Computed values

With HSE06-D3(BJ)//r2SCAN+rVV10, we obtain for gaseous AlFBr2 (remark: only r2SCAN+rVV10 has a lab check's verdict) a dimerisation energy (per dimer, negative if bound) of -1.92 eV.